Task: estimate the HSE06 result for a neutral Ru antisite on the Ta site in RuTaP (Pnma) (24-atom supercell).
Answer: density of states within about 0.4 eV of the Fermi level 0.239 states/eV per atom

Task: estimate the r²SCAN+SOC result for Sn₆InRh₄(001) (I-42m) (9.7 Å slab).
Answer: surface energy 0.95 J/m²

Q: What does PBEsol give for VTa₄C₅ (I4/mmm)?
A: The density of states within about 0.4 eV of the Fermi level is 0.407 states/eV per atom.

Q: What does vdW-DF-C09 give for CuAuK₄AsP (Cm)?
A: The electron effective mass is 0.33 electron masses.

Task: estimate the rVV10 result for a neutral V interstitial in Mo2V2Se7Te (Cm) (24-atom cell, from the pure elements) (remark: doubtful: the cells may differ in a second way, such as a distortion that only some of them made, so their differences needn't come from the stated change).
Answer: formation energy 0.80 eV

Task: estimate the r²SCAN result for Sr4Cu4Si3Ge5 (Cm).
Answer: density of states within about 0.4 eV of the Fermi level 0.295 states/eV per atom

Q: What does r²SCAN+rVV10 give for Zn substituting for Ni in Ti4NiCu (P4/mmm) (1 in 4)?
A: The density of states within about 0.4 eV of the Fermi level is 0.718 states/eV per atom.

Q: What does HSE06 give for Al₂Zn₄Sc₃(010) (C2/m) (4.3 Å slab) (remark: doubtful: it includes the strain energy of another functional's geometry)?
A: The surface energy is 1.37 J/m².

Q: What does HSE06 give for Ga₃RuSr₂(10-10) (P6₃/mmc) (14.9 Å slab) (remark: doubtful: it includes the strain energy of another functional's geometry)?
A: The surface energy is 0.68 J/m².

Q: What does PBEsol give for Au₅La (P6/mmm)?
A: The density of states within about 0.4 eV of the Fermi level is 0.546 states/eV per atom.

Q: What does HSE06 give for As replacing S (site 1 of 6) in HgCd₇S₆Te₂ (P3m1) (site fraction 1/18) (remark: doubtful: it includes the strain energy of another functional's geometry)?
A: The substitution energy is 2.40 eV.

Q: What does HSE12s give for CaBa₅(10-10) (P-62m) (12.8 Å slab) (remark: doubtful: the cells may differ in a second way, such as a distortion that only some of them made, so their differences needn't come from the stated change)?
A: The work function is 2.31 eV.

Task: estimate the PBEsol result for the (001) surface of CaCo4In6 (I-42m) (4.8 Å film).
Answer: magnetic moment 0.39 μB per atom

Q: What does r²SCAN+D3(BJ) give for PdPt₂TeSe₅ (Cm)?
A: The density is 8.928 g/cm³, the mean distance to the nearest neighbour is 2.534 Å, the lattice constant a is 6.590 Å, the lattice constant b is 11.38 Å, the lattice constant c is 5.053 Å and the β of the conventional cell is 90.60 °.

Q: What does PBEsol give for SnAl₂Ba₃O₉ (P-3m1)?
A: The formation energy is -2.54 eV per atom.

Q: What does SevenNet-l3i5 (machine-learned potential) give for Ag₅Pt₃Ni (Imm2)?
A: The bulk modulus is 128 GPa.

Task: estimate the HSE06 result for Cd₃B₂O₆ (P-1).
Answer: lattice constant a 6.136 Å, lattice constant b 6.228 Å and lattice constant c 7.468 Å

Q: What does HSE06 give for a neutral Ti-site vacancy in TiHfP (P31m) (27-atom cell, μi = μi(pure element)) (remark: doubtful: it includes the strain energy of another functional's geometry)?
A: The formation energy is 1.50 eV.

Q: What does r²SCAN give for Ag₂Au₅(001) (C2/c) (14.9 Å slab)?
A: The mean distance to the nearest neighbour is 2.830 Å, the distance between the film's outermost nuclei is 14.05 Å and the shortest distance between two atoms is 2.758 Å.

Task: estimate the r²SCAN result for BiSrO₂Br(010) (P2₁/m) (10.6 Å slab).
Answer: ionization energy 5.42 eV

Q: What does HSE06 give for Sr replacing La (15-fold site) in CuLa₃ (Pnma) (site fraction 1/24)?
A: The substitution energy is 0.41 eV.

Q: What does HSE06 give for a neutral native Te interstitial in Zn₃HgCdTe₅ (P1) (30-atom supercell)?
A: The calculated widest gap near the Fermi level is 1.179 eV and the calculated gap between filled and empty levels is 1.179 eV.

Q: What does PBEsol give for BiMoO₄ (Pnc2)?
A: The spin polarisation near the Fermi level is 38.84 % and the largest spin moment on one atom is 0.504 μB.

Task: estimate the PBEsol result for Ag₂S (Cmcm).
Answer: lattice constant a 4.646 Å, lattice constant b 6.948 Å and lattice constant c 7.226 Å